First-principles data

* SnSi₇C₂Ge₆ (Cm, no. 8), boron atom occupying a carbon lattice site (4-fold site), 1 in 6: optB86b-vdW (remark: doubtful: it includes the strain energy of another functional's geometry) substitution energy -0.68 eV
* orthorhombic Cu₂CdGeS₄, bismuth atom occupying a cadmium lattice site, 1 in 4: PBEsol substitution energy 1.97 eV
* SrZn₃Sb₃ (R3̄, no. 148), gallium atom occupying an antimony lattice site, 1 in 12: HSE06 (remark: doubtful: it includes the strain energy of another functional's geometry) substitution energy 0.63 eV
* V₄InC₂Sb (P6̄m2, no. 187), zirconium atom occupying a vanadium lattice site (site 2 of 2), 1 in 16: optB88-vdW (remark: doubtful: it includes the strain energy of another functional's geometry) substitution energy -0.58 eV
* CdSiP₂ (I4̄2d, no. 122), copper atom occupying a cadmium lattice site, 1 in 8: PBEsol substitution energy 0.78 eV
* chalcopyrite AgAlSe₂ (I4̄2d, no. 122), sodium atom occupying a silver lattice site, 1 in 10: MACE-MPA-0+D3(BJ) (machine-learned potential) substitution energy -1.70 eV
* ZrTi₆Sn₄ (C2/m, no. 12), aluminum atom occupying a tin lattice site (12-fold site), 1 in 12: PBEsol substitution energy 0.72 eV
* Ta₅Mo₃ (Pmm2, no. 25), niobium atom occupying a molybdenum lattice site (next to 2 Mo and 6 Ta), 1 in 12: PET-OMAD-S (machine-learned potential) substitution energy 0.32 eV
* Zr3Ti3NbN7 (Cm), O substituting for N (site 1 of 7), 1 in 21: HSE06 substitution energy -1.67 eV
* TiFeIrGa (F4̄3m, no. 216), palladium atom occupying an iridium lattice site, 1 in 8: PET-OMat-S (machine-learned potential) substitution energy 0.57 eV
* Ir2Si (Pnma), Ni substituting for Si, 1 in 8: r2SCAN+rVV10 (remark: doubtful: it includes the strain energy of another functional's geometry) substitution energy 2.09 eV
* Mg₂PdZn₅ (I4/mmm, no. 139), manganese atom occupying a magnesium lattice site, 1 in 8: r2SCAN substitution energy -0.02 eV
* ZnSiSb2 (I-42d), Se substituting for Sb, 1 in 32: PBEsol (remark: doubtful) substitution energy 0.07 eV
* La₂Ir₂Pt₂P₃ (I4̄m2, no. 119), selenium atom occupying a phosphorus lattice site (5-fold site), 1 in 12: HSE06 substitution energy 1.46 eV
* Ni5Ge3 (P63/mcm), Sb substituting for Ge, 1 in 12: HSE06 substitution energy 0.77 eV
* Mo₂VReS₈ (Cm, no. 8), antimony atom occupying a sulfur lattice site (site 6 of 8), 1 in 16: r2SCAN+rVV10 substitution energy 0.71 eV